First-principles data

Mg2CoNi3 (No. 194), (11-20)-oriented surface by r²SCAN => workfunction 3.99 eV
TiZnGa2 (No. 123), (111)-oriented surface by r²SCAN+rVV10 => workfunction 4.63 eV
Y4RhSn4 (No. 12), (20-1)-oriented surface by r²SCAN => workfunction 3.03 eV
Pt5Si4 (No. 87), (301)-oriented surface by r²SCAN => workfunction 4.87 eV
TiTaP2 (No. 166), (0001)-oriented surface by r²SCAN => workfunction 5.40 eV
Co2GeSi (No. 4), (102)-oriented surface, no spin by r²SCAN => workfunction 4.74 eV
TiTc (No. 221), (310)-oriented surface by r²SCAN => workfunction 3.72 eV
LaFe3Pt2 (No. 191), (21-31)-oriented surface by r²SCAN => workfunction 3.75 eV
Hf2Ru5Ga2 (P-3m1), (0001) surface by r²SCAN => workfunction 4.77 eV
RbZr2N3 (No. 164), (0001)-oriented surface by r²SCAN => workfunction 1.59 eV
HfMo (No. 221), (110)-oriented surface by r²SCAN => workfunction 4.50 eV
ScTi4C5 (No. 87), (001)-oriented surface by r²SCAN => workfunction 4.69 eV